Calculated properties

We ran DFT (r2SCAN) on C hopping between interstitial positions in cubic CoAl (space group Pm-3m) (highest saddle point along the three-dimensional migration path, C adjacent to 4 Co and 2 Al) (remark: run without spin, though r2SCAN would give the crystal moments) and found that its shortest C-Co interatomic distance is 1.81 angstrom, its shortest C-Al interatomic distance is 1.86 angstrom, its separation of the carbon atom from the closest ideal C-neighboring aluminum lattice site is 1.52 angstrom and its site-to-site distance d for the C jump is 1.41 angstrom.

When C substituting for Si at the Σ3 (112)[1-10] symmetric tilt grain boundary in fluorite CoSi2 (2.89 solute atoms per nm²) is calculated with DFT (r2SCAN) (remark: the solute changed the boundary's structure), the nearest-neighbor C-Co distance (shortest) is 1.81 angstrom, the nearest-neighbor C-Si distance (shortest) is 2.19 angstrom, the Bader charge of the C solute is -1.01 e and the grain boundary expansion relative to the clean boundary, measured along the boundary normal is -0.11 angstrom.